C vacancy near the interface of SiO2 on 4H-SiC(1-100), 5.6 Å inside the 4H-SiC as measured from interface 1, site with 4 bonds to Si by r2SCAN (remark: one site in one model; the same calculation in HSE06 missed its lab check) -> ε(+2/+1) − E_VBM, 4H-SiC 1.08 eV, ε(+1/0) − E_VBM, 4H-SiC 1.41 eV